Computed values

[r2SCAN+rVV10] Ge in place of Al at the 180° domain wall on (11-20) in wurtzite AlN, the armchair inversion boundary, charge +1, one defect per 107 Å² of wall: distance from Ge to its nearest bonded neighbour at the lowest-energy domain-wall site = 1.87 Å, QTAIM (Bader) net charge of Ge at its lowest-energy position at the domain wall = 2.08 e, minimum Ge bond length in the lower-energy domain = 1.87 Å, Bader charge of Ge in its preferred domain = 2.08 e